the (101) TiNi3Zn2 surface in P4/mmm (10.5 Å thick) was studied in OFR2, where its E_vac − E_F equals 4.3 eV.

Within r2SCAN+SOC, the (010) Sr2Au2Sb surface in Immm (9.9 Å thick) is found to have an E_vac − E_F of 3.6 eV.

The (0001) surface of La3Co3Sb in P63/m (10.6 Å film) was studied in N12, where its E_vac − E_F equals 2.6 eV.

Within PBEsol, the (110) V4CrMn surface in P4/mmm (4.1 Å thick) is found to have an E_vac − E_F of 4.7 eV.

The (11-20) surface of Ti2CAs in R-3m (9.5 Å film) was studied in r²SCAN, where its E_vac − E_F equals 4.3 eV.

Within r2SCAN+rVV10, a sheet of TiSnSe2Te2 in P2/m (2 layers) is found to have an E_vac − E_F of 5.5 eV.

A (010) film of Ru2CuAl3 (about 12 Å thick ({110} on the underlying cubic axes)) was studied in HISS, where its E_vac − E_F equals 4.8 eV.

A sheet of MoVS3Se in Cm (2 layers) was studied in HSEsol (remark: doubtful), where its E_vac − E_F equals 6.2 eV.

Within r²SCAN, the (11-20) Co3Ag3Cu surface in R3m (5.3 Å thick) is found to have an E_vac − E_F of 4.2 eV.

Within LDA, the (110) Zr5Ru4Ni surface in P4/mmm (9.1 Å thick) is found to have an E_vac − E_F of 3.9 eV.

Within PBEsol, a (10-10) slab of CsVMo2O8 (roughly 15 Å in thickness, outermost Mo sites occupied by W) is found to have an E_vac − E_F of 4.6 eV.

the (111) Mg6Bi2N surface in Fm-3m (20.8 Å thick) was studied in mTASK, where its E_vac − E_F equals 2.6 eV.

Within HISS, the (110) Co3Pt2Ni4 surface in C2/m (9.7 Å thick) is found to have an E_vac − E_F of 4.3 eV.

the (010) Hf5Zn surface in Cmmm (19.4 Å thick) was studied in HSE06, where its E_vac − E_F equals 3.6 eV.

The (110) surface of MgPtNiAl in F-43m (12.8 Å film) was studied in r²SCAN, where its E_vac − E_F equals 4.5 eV.

the (100) Sr2GaSbP surface in P21/m (7.0 Å thick) was studied in PBEsol, where its E_vac − E_F equals 3.0 eV.

Within BLYP, the (100) Rh2Pd surface in I4/mmm (8.1 Å thick) is found to have an E_vac − E_F of 4.5 eV.

Within r²SCAN, the (100) YRh3P surface in I4mm (7.9 Å thick) is found to have an E_vac − E_F of 4.1 eV.

Within LDA, the (11-20) CoPdNi3 surface in R3m (3.8 Å thick) is found to have an E_vac − E_F of 4.7 eV.

Within r2SCAN+D4+SOC, the (11-20) surface of Ba3Au in R-3m (6.9 Å film) is found to have an E_vac − E_F of 2.4 eV.

the (110) Ga2I3 surface in P21/c (10.2 Å thick) was studied in r²SCAN (remark: doubtful: a missing or small moment may come from starting with too little spin, or none), where its E_vac − E_F equals 5.1 eV.

The (100) surface of Pt2CuAl in I4/mmm (6.0 Å film) was studied in LDA, where its E_vac − E_F equals 5.3 eV.

Within PBEsol, the (11-20) surface of CaNiO3 in R-3c (10.6 Å film) is found to have an E_vac − E_F of 6.1 eV.

the (100) CaNiAsN surface in P4/nmm (5.5 Å thick) was studied in BEEF-vdW, where its E_vac − E_F equals 3.4 eV.

Within PBEsol, the (0001) Mg2PtSn surface in P63/mmc (12.6 Å thick) is found to have an E_vac − E_F of 2.7 eV.

The (11-20) surface of Fe5Si in P-3m1 (7.9 Å film) was studied in WC, where its E_vac − E_F equals 4.7 eV.

A nanosheet of WMo2ReSe8 in Pm (2L) was studied in rVV10, where its E_vac − E_F equals 4.0 eV.

The (100) surface of CrP in I41md (7.5 Å film) was studied in LDA (remark: doubtful), where its E_vac − E_F equals 4.6 eV.

Within HSE06, a (110) slab of ScAuAg (roughly 7 Å in thickness, outermost Ag sites occupied by Pd) is found to have an E_vac − E_F of 3.8 eV.

Within HSE06, the (0001) surface of In2Sn7 in P-31m (8.6 Å film) is found to have an E_vac − E_F of 3.8 eV.

The (001) surface of YNiO3 in Pnma (10.3 Å film) was studied in r2SCAN+rVV10, where its E_vac − E_F equals 5.7 eV.

Within HSE06, a neutral tellurium antisite on the indium site (Te_In) in a sheet of InSb2Te4 (28-atom supercell) is found to have an E_vac − E_F of 4.7 eV.